DFT results

## Y2ScInN4 in Pmmm
mBJ results
mean electron effective mass: 0.34 m_e